Simulation summary

crystal & system & functional & remark & net GPC (Hf, 400 °C) [atoms/nm²] & net GPC (Si, 400 °C) [atoms/nm²] \\
\hline
thermal ALD of HfSi on Si-terminated HfSi(210) (axes b < c < a) from Hf(CH3O)(MeCp)2(CH3), then SiH4 & doses: 10 Pa for 2 s then 100 Pa for 10 s, with 5 s purges & a mean-field microkinetic model on optB88-vdW//rev-vdW-DF2 (worse than guessing on published processes) & this model missed its lab check; the model has no sink for the precursor's carbon, so any that stays limits growth; no growth of HfSi, with solid SiC favoured; that may be false, as this functional puts deposition too far uphill & 0.00 & 0.00 \\